Calculated properties

zinc-blende ZnS [F-43m], +1.5% biaxial strain in the (110) plane by PET-OMat-S (machine-learned potential) => strain energy Es 3.855 meV atom⁻¹, avg. in-plane stress (+ = tension) 2.011 GPa
InBNAs [R3m] by MACE-MPA-0 (machine-learned potential) (remark: without LO-TO splitting) => highest-frequency Γ mode without LO–TO splitting 559 1/cm
Pb₃SeTe₂ [C2/m], Immm ordered phase by DFT-PBEsol => a 7.762 angstrom, cell length b 13.43 angstrom, c lattice constant 4.471 angstrom, volumetric mass density 8.328 g cm⁻³, average nearest-neighbor distance 3.120 angstrom
HfTiV2O8 [P2], +0.8% biaxial strain in the (001) plane by DFT-PBE => a 5.474 angstrom, cell length b 5.486 angstrom, c lattice constant 5.538 angstrom, volumetric mass density 5.241 g cm⁻³, average nearest-neighbor distance 1.939 angstrom, minimum first-shell coordination distance d_min of V 1.921 angstrom
GeSe, sheet, +2.25% uniaxial strain along the shortest lattice vector, other dimensions fixed by DFT (LDA) => lowest zone-center optical phonon frequency (negative if imaginary) 63.49 1/cm
Ge₂Sn₃Si₃ [R3m] by DFT-PBEsol => a 4.187 angstrom, c lattice constant 40.98 angstrom, volumetric mass density 4.688 g cm⁻³, average nearest-neighbor distance 2.514 angstrom, minimum first-shell coordination distance d_min of Sn 2.577 angstrom, maximum first-shell Sn–neighbour separation r_max 2.655 angstrom
Ca₂KCsAs₂ [Pmmm] by DFT (LDA) => lowest zone-center optical phonon frequency (negative if imaginary) 10.23 1/cm
VWC [Pna2₁] by DFT-r2SCAN => N(E) within ~0.4 eV of EF 0.494 states/eV per atom
MoWO₆ [P2₁], [100] axis strained uniaxially by +1.5% by SevenNet-0 (machine-learned potential) => mean atomic volume 14.5 Å^3/atom
AlTa [P6̄m2] by WC => heat of formation -0.17 eV atom⁻¹; vs observed: AlTa (phase not stated): formation enthalpy = -19.2 kcal/mol (298 K)
Co₉NbTa₂ [P3̄m1] by SevenNet-0 (machine-learned potential) => mean atomic volume 12.1 Å^3/atom
SnGeCO [P3m1] by r²SCAN+rVV10 => mean atomic volume 15.2 Å^3/atom
delta-MoN [P63mc], +4.5% shear strain between [0001] and [1-100] by DFT (LDA) (remark: doubtful: the cells may differ in a second way, such as a distortion that only some of them made, so their differences needn't come from the stated change) => N(E) within ~0.4 eV of EF 0.411 states/eV per atom
MoSTe, sheet, uniaxial strain εxx = +1%, x ∥ shortest lattice vector by Stillinger-Weber (force field) => strain energy Es 0.762 meV atom⁻¹, uniaxial membrane stress (negative in compression) 0.738 N/m
GeS [Cmcm] by HSE06@PBE => computed band gap 0.85 eV; vs observed: GeS (Pnma): band gap = 1.77 eV (298 K)
Ga₃PAsSb [P3m1] by DFT-PBEsol => Voigt–Reuss–Hill shear modulus 38.62 GPa, Hill Young's modulus EH 96.79 GPa, stiffness matrix element C11 120.8 GPa, stiffness matrix element C12 40.42 GPa, stiffness matrix element C13 32.16 GPa, stiffness matrix element C33 137.5 GPa